Compound & Space group & System & Method & Remark & Result \\
\hline
amorphous HfO2 with 6.7 OH per nm² & - & surface Hf atom (bonded to 6 O, and to O of the adsorbate; 3.0 Å below the adsorbate-free surface's top heavy atom) beside the adsorbed product of the step O-AlMe2* + H2O → O-AlMe(OH)* + CH4 (earlier: AlMe3 monomer binds at O-H and loses Me as CH4), coverage 0.84 per nm² & PBEsol ΔSCF on r2SCAN+rVV10 geometries & its lab check passed, but had no case like this; one small patch, and a learned potential made the glass; its calibration, in a metal, may not carry over; the product may have lower forms; less sure for a transition metal in a compound & Hf 4f7/2 BE (vs. E$_{vac}$ of the adsorbate-free surface, one-point calibration to experiment) 20.64 eV \\
La$_{2}$O$_{3}$(0001) (hexagonal, hydroxylated, 10.0 OH/nm²) & - & band of the O-H stretch of hydrogen-bonded OH bonded to Hf and two La (one mode per cell) at the reacting site before the step O-HfCl3* + H2O → O-HfCl2(OH)* + HCl (earlier: HfCl4 binds at O-H and loses Cl as HCl), lateral cell size 1.2 nm² & r2SCAN+rVV10 & not checked against measurements; one of several forms of this termination & infrared intensity per cell for polarization perpendicular to the surface 0.0 km/mol \\
the aqueous oxidation of the Ge-Ge bond of GeH2(OH)-GeH3 (a cluster model of germanium) by H2O2 with F⁻ & - & 3 further explicit waters, etchant at 1 mol/L, its parts already together, one-step oxidation & ωB97M-V/C-PCM//B3LYP-D4 & this method missed its lab check; ωB97M-V's barriers for Ge and SiGe are far above those from measured etch rates & Gibbs energy of activation at 25 °C taken as the largest increase from the reactants or any preceding minimum 118.3 kJ mol⁻¹; log10(k$_{Eyring}$/s⁻¹) per bond at 25 °C with 1 mol/L pre-associated etchant -7.9 \\
the reaction SiIN(CH3)2* → SiN(CH3)2* + I* on Si/Ti-terminated C54-TiSi2(131) (axes a < b < c) & - & - & RPBE//rev-vdW-DF2 & a bond is so stretched that an adsorbate may be little more than its pieces & E$_{TS}$ − E$_{IS}$, with the adsorbed reactant as initial state 0.38 eV \\
reaction Ir(C2H4)2(Cp)* → Ir(cyclo[CCHCHCHCH])(C2H4)2* + H* on Ir(111) precovered with 1.9 (Cp) per nm² & - & simulation cell of 1.61 nm² in the surface plane & harmonic transition-state theory on r2SCAN+rVV10//rev-vdW-DF2 & the same calculation in rev-vdW-DF2 missed its lab check on clean surfaces' barriers; the layer has a lower arrangement that the search missed; the barrier may be too high, as the path starts above the reactants' lowest state; may be too fast, as any rise to the separated fragments isn't counted & log10(k$_{f}$/s⁻¹) at 200 °C 9.8; log10(k$_{f}$/s⁻¹) at 300 °C 10.2; log10(k$_{f}$/s⁻¹) at 400 °C 10.6 \\
Ru & P63/mmc & randomly placed Mo atoms on Ru sites, 3.1 per 100 lattice sites & DFT-PBEsol & - & density of states at the Fermi level 0.83 states/(eV atom) \\
adlayer of HfCp on Hf/N-terminated HfN(100) & - & simulation cell of 1.54 nm² in the surface plane & optB88-vdW//rev-vdW-DF2 & not checked against measurements & average formation energy per adsorbate with respect to solid Hf, CH$_{4}$ gas and H$_{2}$ gas, 0.6 adsorbates/nm² 5.04 eV; average formation energy per adsorbate with respect to solid Hf, CH$_{4}$ gas and H$_{2}$ gas, 2.6 adsorbates/nm² 3.81 eV; average formation energy per adsorbate with respect to solid Hf, CH$_{4}$ gas and H$_{2}$ gas, 3.9 adsorbates/nm² 4.07 eV; average formation energy per adsorbate with respect to solid Hf, CH$_{4}$ gas and H$_{2}$ gas, 4.5 adsorbates/nm² 4.29 eV; average formation energy per adsorbate with respect to solid Hf, CH$_{4}$ gas and H$_{2}$ gas, 5.2 adsorbates/nm² 4.63 eV \\
aqueous-phase deprotonation step [Ru(SO$_{4}$)(H$_{2}$O)$_{5}$] → [Ru(SO$_{4}$)(OH)(H$_{2}$O)$_{4}$]⁻ + H⁺ & - & ligand, in any protonation state: sulfate & r2SCAN-D4/SMD//B3LYP-D4 with no outer waters and a literature proton hydration energy & the same calculation in ωB97M-V/SMD missed its lab check; the method's mean absolute error on like measurements is 4.0 log units; a structure keeps a stray imaginary mode & pK_a at 25 °C 12.1 \\
one yttrium atom on an unsupported 1T-PtSe$_{2}$ monolayer with two selenium vacancies, one on each side, at the closest possible distance & - & transition-state structure for through-plane migration across the sheet & r2SCAN+rVV10 & - & deformation energy of the sheet 3.87 eV \\
rutile (titanium dioxide) & - & Ir incorporated on the Ti sublattice, charge 0, spin 1/2, about C2h symmetry, nucleus: O with 2 Ti at 1.91 to 1.95 Å and 1 Ir at 2.02 Å, 2.02 Å from the atom with the most spin, mean of 2 alike & DFT-HSE06 & - & ¹⁷O Fermi contact term -0.62 MHz; A$_{dip}$(¹⁷O) (A∥ = A$_{iso}$ + 2A_dip) -1.42 MHz; nuclear quadrupole coupling constant of ¹⁷O -5.15 MHz; η$_{EFG}$ 0.52; Voronoi spin population of the atom 0.003 electrons; site-projected net spin of p character (PAW sphere) 0.002 electrons \\
interstitial oxygen near the interface between amorphous Al$_{2}$O$_{3}$ and bixbyite In$_{2}$O$_{3}$(001) & - & d = 2.7 Å from interface 2 (a-Al$_{2}$O$_{3}$ side), Al_1In_1O_1 neighbour shell at q = +2, Al_2In_2 at q = -2 & HISS & one site in one model; includes a wider rearrangement of the stack; the defect moves or rebonds away from this site; not converged with the cell's size; its depth differs with its charge; the same calculation in HSE06 missed its lab check & effective correlation energy U for defect charge q = -1 -0.40 eV \\
near-interface H interstitial in the m-ZrO$_{2}$(001)/a-SiO$_{2}$ stack & - & 0.4 Å deep into amorphous SiO$_{2}$ (interface 1), Q = +1 bonded to 1 O, Q = -1 bonded to 2 Zr, Fermi level at the valence band maximum of the monoclinic ZrO$_{2}$, with respect to H$_{2}$ molecules & HISS & one site in one model; the H stays a proton, with its electrons on the stack's own atoms; not checked against measurements & formation energy (q = 0) 1.29 eV \\
amorphous InGaZnO4 (cooled at 270 K/ps) & - & O atom (neighbours Ga at 1.89 Å (which has 3 O), In at 2.06 Å (4 O), In at 2.21 Å (6 O); 2.41 Å from the defect) at an O vacancy holding one H (charge 0; as H on metal; the missing O was bonded to 2 In and 1 Ga; nearest metals Ga at 1.9 Å, In at 2.3 Å, Zn at 2.7 Å, In at 2.7 Å and In at 3.6 Å) & DFT-r2SCAN & not checked against measurements; a learned potential made the glass; it may ionize in a larger cell; this form is never the stable one in HSE06 & ¹⁷O a$_{iso}$ -78.0 MHz; principal ¹⁷O HFCC (smallest in magnitude) -66.0 MHz; principal value of A(¹⁷O) with the second-largest magnitude -67.0 MHz; largest-magnitude principal value of the ¹⁷O hyperfine tensor -101 MHz \\
gas-phase ligand-exchange reaction Nb(CH$_{3}$O)$_{5}$ + Zn(C$_{2}$H$_{5}$)$_{2}$ → Nb(C$_{2}$H$_{5}$)(CH$_{3}$O)$_{4}$ + Zn(C$_{2}$H$_{5}$)(CH$_{3}$O) & - & - & PBE0-D3(BJ)//ωB97X-D3(BJ) & not checked against measurements & ΔH$_{rxn}$ at 298 K 66.2 kJ mol⁻¹ \\
EtOH adsorbed on Ge(100)-(2×1), with one SH and one H on each dimer, and every SH on the same side of the row & - & 0.78 intact molecules per nm² & rev-vdW-DF2//r2SCAN+rVV10 & not checked against measurements & electronic adsorption energy ΔE$_{ads}$, exothermic negative -0.50 eV \\
gas-phase ligand-exchange reaction TaHCl$_{4}$ + AlH$_{3}$ → TaH$_{2}$Cl$_{3}$ + AlH$_{2}$Cl & - & - & ωB97X-D3(BJ) & - & reacting Ta-Cl bond length in reactant 1 2.27 angstrom; Ta–Cl Mayer bond order in the first reactant (reacting bond) 1.20; first reactant's Hirshfeld charge on tantalum 0.58 e; length of the reacting Al–H bond in the second reactant 1.59 angstrom; MBO of the reacting Al–H bond in reactant 2 0.95; Hirshfeld charge at the Al center of the second reactant 0.49 e \\
2nd intermediate of Si-O scission in SiO$_{2}$ wet etching (etchant HF, water solvent, cluster model Si(OH)$_{2}$F-OSiH$_{3}$) & - & 6 further explicit waters, etchant at 1 mol/L, associative path; at this point: adduct & ωB97M-V/SMD//B3LYP-D4 & - & Wiberg bond index of the Si–O bond to the leaving group 0.37; net atomic charge of the silicon centre from intrinsic atomic orbitals 1.97 e; leaving-oxygen IAO charge -0.88 e \\
ordered Mg$_{0.5}$Zn$_{0.5}$O & Pmc2$_{1}$, no. 26 & Cu incorporated on the Zn sublattice, ordered alloy, chemical potentials referenced to the elemental phases & rev-vdW-DF2 with HSE06 band edges & not checked against measurements & E$_{form}$ (E$_{F}$ at midgap) 2.67 eV; equilibrium charge state for a mid-gap Fermi level 0.00 e \\
amorphous Ga-Zn-O with Ga:Zn = 5:1 & - & Ga atom (bonded to 4 O; 3.43 Å from the defect) at an O vacancy holding two H (charge +2; as one H on metal and a hydroxyl; the missing O was bonded to 3 Ga; nearest metals Ga at 1.8 Å, Ga at 1.8 Å, Ga at 2.5 Å, Ga at 3.3 Å and Ga at 3.4 Å) & DFT-r2SCAN & not checked against measurements; a learned potential made the glass; without the cell's charged background, about 0.2 eV higher per unit of positive charge; with the core hole its sign may differ & initial-state Ga 1s binding energy relative to the average for gallium in the defect-free film 0.36 eV; initial-state Ga 1s core-level binding energy shift relative to the same atom in the defect-free structure 0.01 eV \\
reaction GeH$_{2}$(GeH$_{3}$)-GeH$_{3}$ + OH⁻ (Ge-Ge cleavage, aqueous, Ge cluster model) & - & no further explicit waters, etchant at 1 mol/L, an alternative to the lowest path found, direct path with no adduct & PBE0-D3(BJ)/SMD//B3LYP-D4 & this method missed its lab check; with so few waters the barrier may be far off; ωB97M-V's barriers for Ge and SiGe are far above those from measured etch rates & Gibbs energy of activation at 25 °C taken as the largest increase from the reactants or any preceding minimum 68.7 kJ mol⁻¹ \\
amorphous indium gallium zinc oxide with an atomic ratio of In:Ga:Zn = 1:4:1 & - & O atom (bonded to 2 In and 2 Zn; to 2 In and 1 Zn without the defect; 2.86 Å from the defect) at an O vacancy (charge 0; the missing O was bonded to 1 Ga and 2 Zn; nearest metals Zn at 1.5 Å, Ga at 1.7 Å, Zn at 1.9 Å, Ga at 3.2 Å and In at 3.6 Å) & HSE06 on r2SCAN geometries & such values missed their lab check; a learned potential made the glass; includes a lasting rearrangement of the glass & NQCC C_Q for ¹⁷O -3.48 MHz \\
wurtzite aluminum nitride & P6$_{3}$mc, no. 186 & defect pair of Si incorporated on the Al sublattice and Li incorporated on the Al sublattice, charge 0, spin 1/2, about C1 symmetry, nucleus: N with 4 Al at 1.89 to 1.90 Å, 2.88 Å from the atom with the most spin & r2SCAN on HSE06 geometries & - & ¹⁴N nuclear quadrupole coupling constant 0.28 MHz; Voronoi spin population of the atom 0.045 electrons \\
amorphous indium gallium zinc oxide with an atomic ratio of In:Ga:Zn = 2:1:3 & - & In atom (bonded to 5 O; 3.93 Å from the defect) at interstitial H (charge -1; as a hydroxyl; nearest metals Zn at 2.3 Å, Zn at 2.4 Å, Zn at 2.5 Å, Zn at 2.6 Å and In at 2.8 Å) & DFT-r2SCAN & such values missed their lab check, which had only other elements; a learned potential made the glass; metals trap two of the electrons, and in HSE06 such forms are almost never as stable as charge +1; includes a lasting rearrangement of the glass & ¹¹⁵In quadrupole coupling C_Q (eQV_zz/h) 391 MHz; quadrupolar asymmetry 0.39 \\
reaction AlH2(iPr-amd)* → AlH(iPr-amd)* + H* on Al-terminated Ni2Al3(10-11) & - & iPr-amd: N,N'-diisopropylacetamidinate & optB88-vdW//rev-vdW-DF2 & this method puts whole depositions too far uphill & Δ$_{r}$E for separately adsorbed species -0.50 eV \\
N at the Cu(111)/TiN(111) coincidence interface with Ti-terminated TiN & - & substituting for Cu on the interface plane, one solute atom per 0.66 nm², matched at 4:3 surface cells, rotated by 30°, TiN strained by -2.4% and -2.4% & DFT-r2SCAN & not checked against measurements; an idealized interface, with no sites tried inside the TiN & segregation energy relative to an interstitial site in bulk Cu (negative = favorable segregation) -1.60 eV \\
zircon-type hafnium silicate & - & Ni incorporated on the Hf sublattice, net spin moment: 2 μB for charge -2, 1 μB for charge -3 & DFT-r2SCAN & - & mass-weighted lattice relaxation ΔQ between the -2 and -3 charge states 2.96 amu^½ Å; maximum ionic displacement between the -2 and -3 charge states 0.33 angstrom \\
wurtzite beryllium oxide & P6$_{3}$mc, no. 186 & defect pair of a missing Be atom and F incorporated on the O sublattice, charge -1, atom: Be with 3 O at 1.60 to 1.63 Å and 1 F at 1.68 Å, 1.7 Å from the defect & HSE06 ΔSCF on r2SCAN geometries & such values missed their lab check, which had only other elements & Be 1s XPS chemical shift relative to the defect-free host 0.28 eV \\
bilayer of GaSe-type Ga2SeTe (Se-Ga-Ga-Te from the bottom) on ZrSe2 in AbC CbbC stacking & - & stacking order: bottom → top, anions: uppercase, in-plane lattices: strained to match & HSE06-D3(BJ) on r2SCAN+rVV10 geometries & not checked against measurements & electrostatic potential of the top vacuum region relative to the bottom one 426.7 mV \\
freestanding ($\bar{1}$11)-oriented monoclinic ZrO$_{2}$ (P21/c) thin film with a thickness of 6 cation layers & - & with 2 H2O taken up on each face, doped with 1 La for Zr and 1 interstitial H per 44 Å² cell, dopants in the middle layers & r2SCAN on r2SCAN+rVV10 geometries & not checked against measurements; sensitive to the arrangement of H & magnitude of the doping-induced change in the vacuum-level step 0.36 eV \\
one HF molecule on free-standing monolayer 1H-MoS2 with a vacancy of one Mo and three of its S neighbours (cut from the upper face) & - & - & rev-vdW-DF2 on r2SCAN+rVV10 geometries & r2SCAN+rVV10 missed its lab check on the few such cases measured; the defect has reconstructed, with an atom moved to another site; one such state, which may not be the lowest & reaction energy for dissociative chemisorption from the gas phase -0.41 eV \\
hydroxylated m-ZrO$_{2}$($\bar{1}$11) surface at a bridging OH coverage of 4.5 nm⁻² & - & band of the Zr-O stretch of O bonded to Hf and Zr (mixed with the antisymmetric Zr-O stretch of O bonded to Hf and three Zr; one mode per cell) at the reacting site before the step O-H* + O-HfCl3* → (O)2HfCl2* + HCl (earlier: HfCl4 binds at O-H and loses Cl as HCl), lateral cell size 1.3 nm² & rev-vdW-DF2 & not checked against measurements; less sure, as it couples to atoms that were held & infrared intensity per cell for polarization perpendicular to the surface 20 km/mol \\
4H-SiC & P63mc & Ga on Si's site next to Ti on Si's site, 4H polytype, charge 0, spin 1/2, on the hexagonal site of Si and the quasi-cubic site of Si, about Cs symmetry, nucleus: Ga with 4 C at 1.98 to 2.05 Å, part of the defect, 2.02 Å from the atom with the most spin & DD-PBE0 on HSE06 geometries & probably depends on the cell's size & ⁶⁹Ga quadrupole coupling constant 21.3 MHz; Voronoi spin population of the atom 0.026 electrons \\